First-principles data

Ca$_2$La$_2$Se$_3$Te (space group R$\bar{3}$m)
functional: r²SCAN+rVV10
modulus of rigidity: 33 GPa
elastic modulus (E): 84 GPa

BiScTe3 (space group Pnma)
functional: r²SCAN+rVV10
modulus of rigidity: 15 GPa
elastic modulus (E): 39 GPa